DFT results

Q: What does r2SCAN ΔSCF give for Ga on Zr's site next to Ge on Zr's site in monoclinic ZrO2 (P21/c) (charge -3, atom: Ge with 3 O at 1.94 to 2.02 Å, part of the defect) (remark: such values missed their lab check)?
A: The core-level Ge 2p binding-energy shift (relative to Ge on Zr's site at charge 0) is -2.24 eV, the initial-state part of the Ge 2p shift (relative to Ge on Zr's site at charge 0) is -2.25 eV and the final-state (screening) part of the Ge 2p shift (relative to Ge on Zr's site at charge 0) is 0.01 eV.

Q: What does PBEsol ΔSCF on r2SCAN geometries give for a nearest-neighbor In_{Ge}–P_{Ge} pair in alpha-Ge (at the measured lattice, charge 0, atom: Ge with 1 P at 2.39 Å and 3 Ge at 2.45 to 2.47 Å, 2.4 Å from the defect) (remark: such values missed their lab check; one k-point can split like atoms by about 0.3 eV)?
A: The core-level Ge 2p binding-energy shift (relative to the perfect crystal) is 0.33 eV.

Q: What does PBEsol ΔSCF on HSE06 geometries give for a Ge atom (bonded to 2 Si at 2.38 Å and 2 Ge at 2.42 to 2.44 Å; 4.4 Å from the defect's centre; 0.7 Å into the Si0.5Ge0.5 from the interface) at interstitial H (charge -1; 0.5 Å into the Si from the interface) in a stack of pseudomorphic Si0.5Ge0.5 on Si(001) (remark: atoms' shifts narrowly missed their lab check; one small model of the interface)?
A: The core-level Ge 2p binding-energy shift (relative to the same atom without the defect) is -0.19 eV, the initial-state part of the Ge 2p shift (relative to the same atom without the defect) is -0.18 eV and the final-state (screening) part of the Ge 2p shift (relative to the same atom without the defect) is -0.01 eV.

Task: estimate the PBEsol ΔSCF on HSE06 geometries result for a Ge atom (bonded to 1 N at 1.92 Å and 3 Ge at 2.49 to 2.57 Å; bonded to the added N; 1.8 Å into the Ge from the interface) at a Ge dangling bond (backed by three Ge) with N in place of the Ge (charge -2; 1.2 Å into the Ge from the interface) in a stack of Al2O3-on-germanium system with (001) substrate orientation (remark: atoms' shifts narrowly missed their lab check; one small model of the interface).
Answer: core-level Ge 2p binding-energy shift (relative to the same atom without the defect) -0.21 eV, initial-state part of the Ge 2p shift (relative to the same atom without the defect) -0.08 eV and final-state (screening) part of the Ge 2p shift (relative to the same atom without the defect) -0.13 eV